DFT results

r²SCAN gives Fe2Te3O12 (P2_1/c) (remark: not the ground state) a ⟨dNN⟩ (Te site, 4-fold coordination) of 1.820 Å.

r²SCAN predicts that Cu4ZrSnTe6 (Cm) has a ⟨dNN⟩ (Te site, 4-fold coordination) of 2.660 Å.